formula & space group & case & theory & remark & result \\
\hline
Ni$_{2}$Co$_{3}$RuSi$_{4}$ & P2/m, #10 & - & MACE-MPA-0 (machine-learned potential) & - & elastic Debye temperature θ$_{D}$ 483.9 K \\
ScRhPtIn & I-4m2, #119 & - & HSE12s & - & calculated electronic band gap 0.0 eV \\
KNaCuS$_{2}$ & Cmc2$_{1}$, #36 & - & r2SCAN & - & calculated electronic band gap 0.0 eV \\
PtCu6 & R-3m & Ag substituting for Pt, 1 in 4 & PBEsol & - & energy of substitution 0.8 eV \\
Sc$_{5}$HfN$_{4}$(100) slab & C2/m, #12 & 13.4 Å thick layer & r2SCAN & - & density of states within about 0.2 eV of the Fermi energy 0.457 states/eV per atom \\
Mg$_{3}$CdSn$_{2}$O$_{8}$ & Pm, #6 & - & PBEsol & - & v$_{t}$ (polycrystal) 3.487 km s⁻¹; elastic Debye temperature θ$_{D}$ 510.0 K \\
Sc$_{3}$O & P6$_{3}$/mcm, #193 & neutral Sc vacancy defect (Vac$_{\mathrm{Sc}}$), supercell size: 24 atoms & OFR2 & - & density of states within about 0.4 eV of the Fermi energy 1.098 states/eV per atom \\
Mg4IrRh3 & R-3m & (10-10) surface, 5.0 Å film & r2SCAN & - & work function φ 3.6 eV \\
Li$_{2}$MnSiO$_{4}$ & Pmn2$_{1}$, #31 & neutral O vacancy defect (Vac$_{\mathrm{O}}$) (site 3 of 3), supercell size: 32 atoms & HLE16 & - & net spin magnetic moment per cell 20 Bohr magnetons; max. atomic spin moment m$_{s}$ 4.638 Bohr magnetons \\
MgHgPbSiP$_{4}$ & I-4, #82 & - & PBEsol & - & B$_{0}$ 66 GPa \\
Ta3AlC2 & P63/mmc & Mo substituting for Ta (3-fold site), 1 in 24 & PBEsol & - & density of states within about 0.4 eV of the Fermi energy 0.220 states/eV per atom \\
Sr$_{2}$FeNbO$_{6}$ & Fm-3m, #225 & - & r2SCAN & not the ground state & max. atomic spin moment m$_{s}$ 4.064 Bohr magnetons \\